{"formula": "AlIn₃P₂Sb₂", "sg": "#115", "xc": "DFT-PBEsol", "E_form [eV per atom]": -0.2}
{"formula": "Al₄Ni₃Ru₂Nb", "sg": "#99", "xc": "SevenNet-0 (machine-learned potential)", "E_form [eV per atom]": -0.7}
{"formula": "NiHfSi₃", "sg": "#10", "xc": "SevenNet-l3i5 (machine-learned potential)", "E_form [eV per atom]": -0.6}
{"formula": "Cd₂Sn₂SeTe₃", "sg": "#139", "xc": "DFT-PBEsol", "E_form [eV per atom]": -0.3}
{"formula": "CH₂P₄", "sg": "#1", "xc": "DFT (LDA)", "remark": "doubtful: it includes the strain energy of another functional's geometry", "E_form [eV per atom]": 0.3}
{"formula": "Zn₅Mg₂O₇", "sg": "#44", "case": "29% unlike-species pairs, Imm2 ordering", "xc": "SOGGA", "remark": "doubtful: it includes the strain energy of another functional's geometry", "E_form [eV per atom]": -1.8}
{"formula": "Al₃AuNb₂", "sg": "#166", "xc": "RPA@r2SCAN", "E_form [eV per atom]": -0.5}
{"formula": "MnCr2Co3", "sg": "C2/m", "xc": "r2SCAN+rVV10", "remark": "doubtful: a missing or small moment may come from starting with too little spin, or none", "E_form [eV per atom]": 0.3}
{"formula": "SnCdCu₂S₄", "sg": "#25", "xc": "AM05", "remark": "doubtful: it includes the strain energy of another functional's geometry", "E_form [eV per atom]": -0.3}
{"formula": "NbS₂", "sg": "#12", "xc": "rev-vdW-DF2", "E_form [eV per atom]": -1.2, "lab value": "NbS2 (phase not stated): formation enthalpy -356 kJ/mol, or -1.23 eV/atom (298.15 K)"}
{"formula": "Fr₉SbP₂", "sg": "#71", "xc": "DFT-HSE06", "E_form [eV per atom]": -0.1}
{"formula": "MgZrO3", "sg": "Amm2", "xc": "SevenNet-l3i5 (machine-learned potential)", "E_form [eV per atom]": -2.7}
{"formula": "InPd₃NiSb", "sg": "#156", "xc": "SCAN", "remark": "doubtful: it includes the strain energy of another functional's geometry", "E_form [eV per atom]": -0.3}
{"formula": "CuCr₅", "sg": "#123", "xc": "RPA@r2SCAN", "E_form [eV per atom]": 0.2}
{"formula": "TcBa₂O₄", "sg": "#139", "xc": "SevenNet-l3i5 (machine-learned potential)", "E_form [eV per atom]": -2.2}
{"formula": "C24H20ClNO2Se2", "sg": "P-1", "xc": "rVV10", "E_form [eV per atom]": -0.1}
{"formula": "Ti5Al3", "sg": "I4/mcm", "xc": "PET-OMat-S (machine-learned potential)", "E_form [eV per atom]": -0.3}
{"formula": "Nb₄Ta₃", "sg": "#139", "xc": "DFT-HSE06", "E_form [eV per atom]": 0.0}
{"formula": "SnAg₄La₅", "sg": "#123", "xc": "DFT-HSE06", "remark": "doubtful: it includes the strain energy of another functional's geometry", "E_form [eV per atom]": -0.4}
{"formula": "Al₄CuNi₅", "sg": "#123", "xc": "BEEF-vdW", "E_form [eV per atom]": -0.5}
{"formula": "TlSe-type In₀.₅Ga₀.₅Te", "sg": "#140", "xc": "vdW-DF-cx", "E_form [eV per atom]": -0.3}
{"formula": "Ag2ZnGeSe2Te2", "sg": "C2", "xc": "DFT-r2SCAN", "E_form [eV per atom]": -0.3}
{"formula": "TiCu₂Sr₂Se₅", "sg": "#12", "xc": "BEEF-vdW", "remark": "doubtful: it includes the strain energy of another functional's geometry", "E_form [eV per atom]": -1.2}
{"formula": "FeCoPtNi5", "sg": "Pmm2", "xc": "DFT-HSE06", "remark": "doubtful: it includes the strain energy of another functional's geometry", "E_form [eV per atom]": -0.2}
{"formula": "In₄N₂AsSb", "sg": "#115", "xc": "MS-B86bl", "E_form [eV per atom]": 0.3}
{"formula": "C2H7N3O2", "sg": "P-1", "xc": "MACE-MPA-0+D3(BJ) (machine-learned potential)", "E_form [eV per atom]": -0.4}
{"formula": "MAX-phase GaTa₂C", "xc": "vdW-DF-C09", "E_form [eV per atom]": -0.6}
{"formula": "Pt₄Co₂Cu₂Fe", "sg": "#8", "xc": "DFT-r2SCAN", "E_form [eV per atom]": -0.2}
{"formula": "SnCu₇", "sg": "#225", "xc": "SevenNet-0 (machine-learned potential)", "E_form [eV per atom]": 0.1}
{"formula": "VIr4Si5", "sg": "P3m1", "xc": "mBEEF", "remark": "doubtful: it includes the strain energy of another functional's geometry", "E_form [eV per atom]": -0.5}
{"formula": "PbMnO2", "sg": "R-3m", "xc": "PBE+U", "E_form [eV per atom]": -1.5}
{"formula": "Ni5Cu7", "sg": "Cmmm", "xc": "DFT (LDA)", "remark": "doubtful: it includes the strain energy of another functional's geometry", "E_form [eV per atom]": 0.0}